hydroxylated α-cristobalite SiO2(101) (single silanols, 4.9 OH/nm²), Si atom (in C4H11NSi; bonded to N and 2 C, and to O of the surface) of the adsorbed product of the step O-SiMe2(NMe2)* + H → O-SiMe2(NMeCH2)* + H2 (earlier: SiMe2(NMe2)2 binds at O-H and loses NMe2 as HNMe2), coverage 0.61 per nm² by HSE06 ΔSCF on r2SCAN+rVV10 geometries (remark: not checked against measurements; the product may have lower forms) → ΔBE(Si 2p3/2) relative to Si bound to 2 N and 2 C in BDMADMS vapor 1.10 eV